DFT results

Task: estimate the r²SCAN result for rhombohedral LaBN$_2$ (R$\bar{3}$c).
Answer: bulk modulus B 144 GPa

Q: What does r²SCAN give for trigonal Th$_2$CH$_2$ (P$\bar{3}$m1)?
A: The bulk modulus B is 118 GPa.

Task: estimate the r2SCAN+rVV10 result for SrO2 (C2/c).
Answer: bulk modulus B 53 GPa

Task: estimate the r2SCAN+rVV10 result for Yb2InGe2 (P4/mbm).
Answer: bulk modulus B 65 GPa

Q: What does r²SCAN give for monoclinic HgAg$_2$F$_5$ (C2/c)?
A: The bulk modulus B is 48 GPa.

Q: What does GGA-PBEsol give for orthorhombic InPdSr (Pnma)?
A: The bulk modulus B is 61 GPa.

Q: What does r²SCAN give for trigonal MnSi$_{35}$C$_{36}$ (P3m1)?
A: The bulk modulus B is 225 GPa.

Q: What does r2SCAN+rVV10 give for monoclinic Ga$_2$Ag$_2$Te$_3$Se (C2)?
A: The bulk modulus B is 51 GPa.

Task: estimate the r2SCAN+rVV10 result for trigonal Ca$_2$BaI$_6$ (P$\bar{3}$1m).
Answer: bulk modulus B 20 GPa

Q: What does r²SCAN give for monoclinic SiSeS (P2$_1$/c)?
A: The bulk modulus B is 11 GPa.

Task: estimate the r²SCAN result for CuGe64 (R-3m).
Answer: bulk modulus B 68 GPa

Q: What does r²SCAN give for tetragonal Pb$_2$CdGd (P4/mmm)?
A: The bulk modulus B is 57 GPa.

Task: estimate the r2SCAN+rVV10 result for Sc5Sb4S (I4/mmm).
Answer: bulk modulus B 76 GPa

Q: What does r²SCAN give for Ga$_3$Fe$_2$Y$_3$O$_{12}$ garnet?
A: The bulk modulus B is 171 GPa.

Task: estimate the r2SCAN+rVV10 result for trigonal CdSb$_2$O$_6$ (P$\bar{3}$1m).
Answer: bulk modulus B 135 GPa

Q: What does r²SCAN give for monoclinic Sc$_6$As$_2$S (C2/m)?
A: The bulk modulus B is 83 GPa.